[HSE06 on r²SCAN geometries] amorphous indium gallium oxide with an atomic In:Ga ratio of 1:2, In atom (bonded to 6 O; to 5 O without the defect; 3.68 Å from the defect) at an O vacancy (charge 0; the missing O was bonded to 1 In and 2 Ga; nearest metals Ga at 1.5 Å, In at 1.9 Å, Ga at 2.4 Å, In at 3.2 Å and Ga at 3.6 Å) (remark: such values missed their lab check, which had only other elements; a learned potential made the glass): quadrupole coupling constant C_Q of ¹¹⁵In = 269 MHz
[optB88-vdW on rev-vdW-DF2 geometries] bare NiAl(110), ordered monolayer of the phosphonic acid C4H11O3P (R-PO(OH)2 → RPO3H* + ½ H2, R = butyl) (remark: this kind of calculation missed its lab check): energetically most favourable coverage on a per-molecule basis, of 3.46 and 4.33 = 4.33 molecules/nm²
[optB86b-vdW on r²SCAN geometries] ScAl (space group Pm-3m), vacancy-mediated Mg diffusion, on Sc's site, paired with a vacancy of Sc (remark: the same calculation in r2SCAN missed its lab check; the whole cell distorts, so it may depend on the cell's size; an upper bound): extrinsic diffusion activation energy (fixed vacancy concentration) = 1.51 eV
[transition-state theory on HSE06-D3(BJ)//r²SCAN+rVV10] α-cristobalite SiO2(101) with a single-silanol density of 4.9 nm⁻², reaction O-Si(OEt)3* + H2 → O-SiH(OEt)2* + EtOH (co-reactant's ligand exchange; following O-H* + Si(OEt)4 → O-Si(OEt)3* + EtOH; the grafted Si is bonded to one O of the surface), 1.63 nm² cell (remark: r2SCAN+rVV10 missed its lab check on barriers): base-10 logarithm of the forward reaction rate (s⁻¹ per vacant site) for the gaseous reactant at 1 Torr and 100 °C = -23.9, base-10 logarithm of the forward reaction rate (s⁻¹ per vacant site) for the gaseous reactant at 1 Torr and 200 °C = -18.0, base-10 logarithm of the forward reaction rate (s⁻¹ per vacant site) for the gaseous reactant at 1 Torr and 300 °C = -14.2, base-10 logarithm of the forward reaction rate (s⁻¹ per vacant site) for the gaseous reactant at 1 Torr and 400 °C = -11.5